With SCAN+rVV10, we obtain for HfSSe (P6₃mc) a cell volume per atom of 23.9 Å3/atom.
Calculations on NbAl₅ (R32) with PBEsol yield a cell volume per atom of 16.1 Å3/atom.
Calculations on Sn2S3Se (C2/m) with TM (remark: doubtful: it includes the strain energy of another functional's geometry) yield a relative energy E_rel (reference: P1̄ ordering) of -0.981 meV atom⁻¹.
With LDA, we obtain for C₂H₄N₂S₂ (P2₁/c) a CBM effective mass of 1.15 m_0.
Calculations on 2H-WTe₂ (at 3 GPa) with TM yield a CBM effective mass of 0.39 m_0.
With r2SCAN, we obtain for BaTa₂Sb₂O₁₁ (Cm) a CBM effective mass of 0.57 m_0.
With GFN1-xTB (tight binding), we obtain for B₄NP₂As (Pm) a lowest optical-branch frequency at the BZ center (negative for an imaginary mode) of 170.4 cm-1.
With PBEsol, we obtain for Sr₃Ga₃Si₂SbO₁₄ (P321) (on the lattice of Ba3Ga3Si2SbO14) a photon energy at which the absorption coefficient reaches 10 μm⁻¹ of 4.074 eV, a reflectance R at λ = 589 nm of 9.681 %, an index of refraction n for 589 nm light of 1.903, an imaginary part of the refractive index at 589 nm of 0.000, an index of refraction n for 193 nm light of 2.176 and an imaginary part of the refractive index at 193 nm of 0.521.
Calculations on Sc₂Cu₆Ge (C2/m) (+3% uniaxial strain along [100]) with MACE-MPA-0 (machine-learned potential) yield a cell volume per atom of 14.9 Å3/atom.
With r2SCAN, we obtain for In₂B₂PSb₃ (R3m) a cell volume per atom of 23.5 Å3/atom.
With LAK, we obtain for RhPd (I41/amd) (+3% uniaxial strain along [001], other dimensions held) a DOS near EF (about ±0.2 eV) of 1.705 states/eV per atom and a ⟨vF⟩ of 2.966 10⁵ m/s.
With PBEsol, we obtain for Li₇Cu (C2/m) a cell volume per atom of 17.6 Å3/atom.